First-principles data

## monoclinic cobalt platinum nickel silicide (CoPt4Ni3Si8) in Pm, neutral cobalt-on-platinum antisite (CoPt) (site 4 of 4), relative to the pure elements, supercell of 32 atoms
r2SCAN results
formation energy: 0.50 eV